Computed values

Ba2SiTe4 (space group P21/m, monoclinic) / r2SCAN+rVV10 / mass density 5.20 g/cm3 / formation energy with respect to competing phases 3 meV/atom / cohesive energy per atom 4.04 eV atom⁻¹ [measured: density 5.2 g/cm³ (monoclinic, calculated from lattice parameters, X-ray)]